[r²SCAN-D4//PBE0-D3(BJ)] gas-phase reaction MoCl6 → MoCl5 + Cl: BDE_298 = 167.5 kJ mol⁻¹
[PBE0-D3(BJ)] gas-phase reaction Ti(NMe2)3(acac) → Ti(NMe2)3 + acac, acac: acetylacetonato (remark: not checked against measurements): BDE_298 = 415.7 kJ mol⁻¹, reaction entropy at a temperature of 298 K and a pressure of 1 bar = 213 J/(mol K)
[CCSD(T)//PBE0-D3(BJ)] gas-phase reaction GaHMe2 → GaMe2 + H (remark: not checked against measurements): BDE_298 = 341.4 kJ mol⁻¹
[ωB97M-V//PBE0-D3(BJ)] gas-phase reaction Ti(NMe2)4 → Ti(NMe2)3 + NMe2 (remark: not checked against measurements; unsure, as CCSD(T) disagrees): BDE_298 = 316.8 kJ mol⁻¹, G(products) − G(reactants) at 298 K and 1 bar = 260 kJ mol⁻¹, G(products) − G(reactants) at 500 K and 1 bar = 221 kJ mol⁻¹, G(products) − G(reactants) at 700 K and 1 bar = 182 kJ mol⁻¹
[CCSD(T)//PBE0-D3(BJ)] gas-phase reaction SiF3(NSi2H6) → SiF3 + NSi2H6, NSi2H6: disilylamido (remark: not checked against measurements): BDE_298 = 525.5 kJ mol⁻¹
[ωB97M-V//PBE0-D3(BJ)] gas-phase reaction MgCp2(NH3) → MgCp2 + NH3 (remark: not checked against measurements): BDE_298 = 35.9 kJ mol⁻¹, G(products) − G(reactants) at 298 K and 1 bar = 3 kJ mol⁻¹, G(products) − G(reactants) at 500 K and 1 bar = -20 kJ mol⁻¹, G(products) − G(reactants) at 700 K and 1 bar = -44 kJ mol⁻¹
[r²SCAN-D4//PBE0-D3(BJ)] gas-phase reaction MoMeF5 → MoF5 + Me: BDE_298 = 125.5 kJ mol⁻¹
[r²SCAN-D4//PBE0-D3(BJ)] gas-phase reaction ReCp(C2H4)(CO)2 → ReCp(C2H4)(CO) + CO (remark: not checked against measurements): BDE_298 = 270.5 kJ mol⁻¹
[ωB97M(2)//PBE0-D3(BJ)] gas-phase reaction GeMe(NH2)3 → Ge(NH2)3 + Me: BDE_298 = 333.2 kJ mol⁻¹
[r²SCAN-D4//PBE0-D3(BJ)] gas-phase reaction CrF4 → CrF3 + F: BDE_298 = 424.8 kJ mol⁻¹
[PBE0-D3(BJ)] gas-phase reaction Ti(NEtMe)(OMe)3 → Ti(OMe)3 + NEtMe (remark: not checked against measurements): BDE_298 = 278.4 kJ mol⁻¹, reaction entropy at a temperature of 298 K and a pressure of 1 bar = 221 J/(mol K)
[r²SCAN-D4//PBE0-D3(BJ)] the gas-phase reaction CoCl2(PMe3) → CoCl2 + PMe3 (remark: this method missed its lab check; a ground state's spin is unsure): BDE_298 = 136.2 kJ mol⁻¹
[PBE0-D3(BJ)] gas-phase reaction Hf(NMe2)3(Me-amd) → Hf(NMe2)2(Me-amd) + NMe2, Me-amd: N,N'-dimethylacetamidinato (remark: not checked against measurements): BDE_298 = 368.7 kJ mol⁻¹, reaction entropy at a temperature of 298 K and a pressure of 1 bar = 203 J/(mol K)
[CCSD(T)//PBE0-D3(BJ)] gas-phase reaction Zr(nBu)Cl3 → ZrCl3 + nBu (remark: not checked against measurements): BDE_298 = 284.1 kJ mol⁻¹
[PBE0-D3(BJ)] gas-phase reaction Sn(hmds)2 → Sn(hmds) + hmds, hmds: bis(trimethylsilyl)amido (remark: not checked against measurements): BDE_298 = 317.5 kJ mol⁻¹, reaction entropy at a temperature of 298 K and a pressure of 1 bar = 245 J/(mol K)
[PBE0-D3(BJ)] the gas-phase reaction Sn(NMe2)(OiPr)3 → Sn(NMe2)(OiPr)2 + OiPr (remark: not checked against measurements): BDE_298 = 288.4 kJ mol⁻¹, reaction entropy at a temperature of 298 K and a pressure of 1 bar = 221 J/(mol K)
[r²SCAN-D4//PBE0-D3(BJ)] the gas-phase reaction W(CO)5(NMe3) → W(CO)5 + NMe3 (remark: this method missed its lab check): BDE_298 = 145.5 kJ mol⁻¹
[CCSD(T)//PBE0-D3(BJ)] gas-phase reaction InF3(NMe3) → InF3 + NMe3: BDE_298 = 170.6 kJ mol⁻¹
[CCSD(T)//PBE0-D3(BJ)] the gas-phase reaction SnH(NMe2)3 → SnH(NMe2)2 + NMe2 (remark: not checked against measurements): BDE_298 = 254.6 kJ mol⁻¹
[ωB97M(2)//PBE0-D3(BJ)] gas-phase reaction BBr → B + Br (remark: not checked against measurements): BDE_298 = 426.7 kJ mol⁻¹
[PBE0-D3(BJ)] gas-phase reaction AlMe2(NSi2H6) → AlMe2 + NSi2H6, NSi2H6: disilylamido (remark: not checked against measurements): BDE_298 = 462.6 kJ mol⁻¹, reaction entropy at a temperature of 298 K and a pressure of 1 bar = 187 J/(mol K)
[CCSD(T)//PBE0-D3(BJ)] gas-phase reaction V(NCO)4 → V(NCO)3 + NCO (remark: not checked against measurements; the program warned about an electronic state): BDE_298 = 347.8 kJ mol⁻¹
[ωB97M-V//PBE0-D3(BJ)] gas-phase reaction BHI2 → BHI + I (remark: not checked against measurements): BDE_298 = 337.8 kJ mol⁻¹, G(products) − G(reactants) at 298 K and 1 bar = 298 kJ mol⁻¹, G(products) − G(reactants) at 500 K and 1 bar = 271 kJ mol⁻¹, G(products) − G(reactants) at 700 K and 1 bar = 243 kJ mol⁻¹
[ωB97M-V//PBE0-D3(BJ)] gas-phase reaction P(iPr)3 → P(iPr)2 + iPr: BDE_298 = 279.0 kJ mol⁻¹, G(products) − G(reactants) at 298 K and 1 bar = 216 kJ mol⁻¹, G(products) − G(reactants) at 500 K and 1 bar = 174 kJ mol⁻¹, G(products) − G(reactants) at 700 K and 1 bar = 132 kJ mol⁻¹
[r²SCAN-D4//PBE0-D3(BJ)] the gas-phase reaction Zr(allyl)(NMe2)3 → Zr(NMe2)3 + allyl (remark: not checked against measurements): BDE_298 = 246.0 kJ mol⁻¹
[ωB97M-V//PBE0-D3(BJ)] gas-phase reaction TaCl4(iPr-amd) → TaCl4 + iPr-amd, iPr-amd: N,N'-diisopropylacetamidinato (remark: not checked against measurements): BDE_298 = 384.2 kJ mol⁻¹, G(products) − G(reactants) at 298 K and 1 bar = 318 kJ mol⁻¹, G(products) − G(reactants) at 500 K and 1 bar = 271 kJ mol⁻¹, G(products) − G(reactants) at 700 K and 1 bar = 226 kJ mol⁻¹
[ωB97M-V//PBE0-D3(BJ)] gas-phase reaction Ge(guan)2 → Ge(guan) + guan, guan: N,N'-diisopropyl-2-dimethylamidoguanidinato (remark: not checked against measurements): BDE_298 = 294.6 kJ mol⁻¹, G(products) − G(reactants) at 298 K and 1 bar = 226 kJ mol⁻¹, G(products) − G(reactants) at 500 K and 1 bar = 179 kJ mol⁻¹, G(products) − G(reactants) at 700 K and 1 bar = 132 kJ mol⁻¹
[ωB97M-V//PBE0-D3(BJ)] the gas-phase reaction AlMe2Ph → AlMe2 + Ph (remark: not checked against measurements): BDE_298 = 403.2 kJ mol⁻¹, G(products) − G(reactants) at 298 K and 1 bar = 352 kJ mol⁻¹, G(products) − G(reactants) at 500 K and 1 bar = 315 kJ mol⁻¹, G(products) − G(reactants) at 700 K and 1 bar = 279 kJ mol⁻¹
[CCSD(T)//PBE0-D3(BJ)] gas-phase reaction Si(OMe)3(Me-amd) → Si(OMe)3 + Me-amd, Me-amd: N,N'-dimethylacetamidinato (remark: not checked against measurements; the program warned about an electronic state): BDE_298 = 452.2 kJ mol⁻¹
[CCSD(T)//PBE0-D3(BJ)] the gas-phase reaction Rh(iPr-amd)(C2H4)2 → Rh(iPr-amd)(C2H4) + C2H4, iPr-amd: N,N'-diisopropylacetamidinato (remark: not checked against measurements): BDE_298 = 158.6 kJ mol⁻¹
[CCSD(T)//PBE0-D3(BJ)] the gas-phase reaction Ta(NEt)(OiPr)3 → Ta(NEt)(OiPr)2 + OiPr (remark: not checked against measurements): BDE_298 = 494.4 kJ mol⁻¹
[CCSD(T)//PBE0-D3(BJ)] gas-phase reaction RuCp(allyl)(CO) → RuCp(allyl) + CO: BDE_298 = 205.0 kJ mol⁻¹